First-principles data

3R-MoS2 in R3m by r2SCAN+D3(BJ) -> a-axis lattice constant 3.171 angstrom, c-axis length 18.44 angstrom; vs experiment: a = 3.16, c = 18.45 Å (molybdenite-3R)
Hg3Zn3Se2S2Te2 in Cm by HSE -> mean separation ⟨d⟩ between selenium and its 4 closest neighbors 2.619 angstrom, mean separation ⟨d⟩ between sulfur and its 4 closest neighbors 2.505 angstrom
In2Ga3Al2Sb7 in Imm2 by HSE -> calculated maximum gap around the Fermi energy 0.816 eV, calculated HOMO-LUMO energy gap ΔE_HL 0.816 eV
Ba3MoO6 in P21/c, Cs_Ba defect (6-fold site), 1-in-12 replacement by r²SCAN -> calculated maximum gap around the Fermi energy 1.938 eV, calculated HOMO-LUMO energy gap ΔE_HL 0.405 eV
CaZrV2O8 in I-4m2, W_V defect (site 1 of 2), 1-in-6 replacement by r²SCAN -> a-axis lattice constant 7.041 angstrom, c-axis length 6.192 angstrom, mean distance between the dopant and its 4 nearest neighbours 1.773 angstrom, relative variation of the volume per atom 1.676 %
Ca2In3 in Fdd2, (100) slab, d_slab = 8.1 Å by HSE -> calculated band gap 0.0 eV
PdNb2Se6 in C2/m, neutral Se vacancy (site 3 of 3), 27-atom cell by r2SCAN+rVV10 -> N(E) within ~0.4 eV of E_F 0.305 states/eV per atom
ScAu3 in Pmmn, (100) slab, d_slab = 7.2 Å by GGA-PBEsol -> N(E) within ~0.2 eV of E_F 0.379 states/eV per atom
tetragonal Pt3Al in P4/mbm, Co_Al defect, 1-in-8 replacement by GGA-PBEsol -> N(E) within ~0.4 eV of E_F 0.678 states/eV per atom, spin polarisation of the electronic states near the Fermi level -15.67 %, maximum local spin moment 2.223 μ_B
Ti2AlC MAX phase, Ir_Al defect, 1-in-8 replacement by r2SCAN+D3(BJ)-ATM -> energy of substitution 0.5 eV
WMo2Se2Te4 in P-6m2, Sb_W defect, 1-in-4 replacement by r²SCAN (remark: doubtful) -> net μ_spin per cell 0.125 μ_B, maximum local spin moment 0.030 μ_B
Ca4MgTe3S2 in Imm2 by LDA (remark: doubtful: it includes the strain energy of another functional's geometry) -> formation energy per atom -1.7 eV/atom
CdZn3Te4 in R3m, (11-20) slab, d_slab = 6.5 Å by r²SCAN -> surface energy 0.3 J/m^2
ZnSnBiSb in Cc by SG4 -> calculated band gap 0.0 eV
RhCo4Ga5 in P4/mmm, V_Ga (q = 0) defect (site 3 of 3), supercell of 40 atoms by GGA-PBEsol -> N(E) within ~0.4 eV of E_F 0.512 states/eV per atom, spin polarisation of the electronic states near the Fermi level 0.98 %, maximum local spin moment 0.164 μ_B
Na5InS4 in P21/m, (100) surface, 13.4 Å film by HISS -> calculated direct band gap 3.311 eV